Crystal, Space group, Theory, Result
Li3Sn2, P21/m, DFT-r2SCAN, formation enthalpy -0.37 eV atom⁻¹
triclinic Br2IIn, P-1, r2SCAN+rVV10, absolute value of eQV_zz/h at the iodine nucleus 765 MHz; highest ν_NQR(I) 224 MHz
orthorhombic Ga4LaRh, Cmcm, DFT-r2SCAN, "L* 82; colour parameter a* 1; CIE 1976 b* coordinate 3; CIE 1976 a,b chroma 3"
rhombohedral ordered Cs0.375Rb0.625H, R-3m, r2SCAN+rVV10, electron effective mass m_n* (density of states) 0.50 mₑ; effective DOS N_c (T = 300 K) 8.9e+18 cm⁻³; E_CB2 − E_CB1 0.33 eV; m_h* 0.94 mₑ; DOS effective mass m*_DOS (holes) 0.88 mₑ; N_v at 300 K 2.1e+19 cm⁻³
monoclinic EuS2Sn, P21/c, r2SCAN+rVV10, total magnetic moment per atom 1.75 μB per atom
Y2WCrC3, Cm, DFT-r2SCAN, partial DOS of Y 4d states at E_F per eV and Y atom 0.39; partial DOS of W 5d states at E_F per eV and W atom 0.55; partial DOS of Cr 3d states at E_F per eV and Cr atom 1.13; partial DOS of C 2p states at E_F per eV and C atom 0.12
V2Cu3Ga8, I-43d, DFT-r2SCAN, N(E_F) 0.22 per eV per atom
KGaSe3, P1, r2SCAN+rVV10, energy spacing of the two uppermost valence bands 0.21 eV
monoclinic Ir2NaO8Rb3, C2/m, DFT-r2SCAN, avg. Bader vol. (Rb) 25.3 Å^3; avg. Bader vol. (Na) 8.6 Å^3; avg. Bader vol. (Ir) 15.8 Å^3; avg. Bader vol. (O) 17.3 Å^3
monoclinic Co3GaSn5, C2/m, DFT-r2SCAN, calculated band gap with SOC 0.00 eV
rhombohedral Cl6FrRu, R-3m, DFT-HSE06, calculated band-gap energy 1.50 eV
tetragonal Bi2InLa, P4/mmm, r2SCAN+rVV10, "L* 78; colour parameter a* 2; CIE 1976 b* coordinate 2; CIE 1976 a,b chroma 3"